Task: estimate the DFT-LDA result for the (001) surface of ScAlO3 (C2/m) (12.8 Å film).
Answer: electron affinity 2.8 eV

Q: What does DFT-LDA give for a (001) surface slab of YN (about 15 Å thick, with La for the outermost Y)?
A: The electron affinity is 2.2 eV.

Q: What does DFT-LDA give for the ordered PbS0.5Se0.5(11-20) surface (R-3m) (8.5 Å film)?
A: The electron affinity is 3.8 eV.

Task: estimate the GGA-PBE result for the MnLiAsO4(1 0 0) surface (I-4) (10.0 Å film).
Answer: electron affinity 4.5 eV

Task: estimate the GGA-PBE result for the SnZnN2(1 0 0) surface (Pca21) (11.8 Å film).
Answer: electron affinity 4.9 eV

Task: estimate the GGA-PBE result for an atomically thin sheet of matlockite-type PbFI (1 layer).
Answer: electron affinity 4.0 eV

Task: estimate the rev-vdW-DF2 result for an atomically thin sheet of ordered Sn0.5Ge0.5S2 (I41/a) (2 layers).
Answer: electron affinity 4.8 eV

Q: What does PBEsol+D3(BJ) give for the ordered Sn0.5Si0.5O2(1 0 0) surface (P-421m) (4.5 Å film)?
A: The electron affinity is 5.3 eV.

Task: estimate the r²SCAN result for the PdLi2O2(0 1 0) surface (Immm) (7.6 Å film).
Answer: electron affinity 2.8 eV

Q: What does HSEsol give for an atomically thin sheet of CrBr2Cl?
A: The electron affinity is 4.4 eV.

Task: estimate the HSE06@PBE result for the ordered Hf0.5Zr0.5O2(1 1 0) surface (I41/a) (7.1 Å film).
Answer: electron affinity 1.4 eV

Q: What does GGA-PBEsol give for the α-ZnCl2(1 1 0) surface (5.8 Å film)?
A: The electron affinity is 3.0 eV.

Task: estimate the DFT-LDA result for the B1 SrS(0 0 1) surface (14.8 Å film).
Answer: electron affinity 2.5 eV

Task: estimate the revPBE result for the PbCsBr3(0 1 0) surface (Pnma) (6.7 Å film).
Answer: electron affinity 2.3 eV

Task: estimate the revPBE+D3(BJ) result for an atomically thin sheet of BiSbSe3.
Answer: electron affinity 5.0 eV

Q: What does PBE+D3(BJ) give for a sheet of Sb2S3 (C2/m) (1 layer)?
A: The electron affinity is 4.7 eV.